Calculated properties

non-crystalline Sb26Ge17Se57; r2SCAN meta-GGA (remark: a learned potential made the glass); static dielectric constant: 21.1
non-crystalline 49.3In2O3–41.8HfO2–9ZnO (mol%); r2SCAN meta-GGA (remark: a learned potential made the glass); static dielectric constant: 16.7
non-crystalline H50Si50 (2.073 g/cm3); r2SCAN meta-GGA (remark: a learned potential made the glass); static dielectric constant: 11.6
amorphous Nb54La46 oxide; r2SCAN meta-GGA (remark: a learned potential made the glass); static dielectric constant: 22.5
non-crystalline 52.7In2O3–35.1ZnO–12.2GeO2 (mol%); r2SCAN meta-GGA (remark: a learned potential made the glass); static dielectric constant: 15.0
non-crystalline SiO1.063N0.624; r2SCAN meta-GGA (remark: a learned potential made the glass); static dielectric constant: 5.67
non-crystalline 77.5SnO2–12.4In2O3–10.1SiO2 (mol%); r2SCAN meta-GGA (remark: a learned potential made the glass); static dielectric constant: 14.5
amorphous Zn64Zr20Sn16 oxide; r2SCAN meta-GGA (remark: a learned potential made the glass); static dielectric constant: 15.9
non-crystalline 37.9B2O3–62.1CaO (mol%); r2SCAN meta-GGA (remark: a learned potential made the glass); static dielectric constant: 8.56
non-crystalline Ge34Te66; r2SCAN meta-GGA (remark: a learned potential made the glass); static dielectric constant: 27.8
amorphous Si52B25Zr23 oxide; r2SCAN meta-GGA (remark: a learned potential made the glass); static dielectric constant: 6.95
non-crystalline 57.5HfO2–32ZrO2–10.5Al2O3 (mol%); r2SCAN meta-GGA (remark: a learned potential made the glass); static dielectric constant: 19.7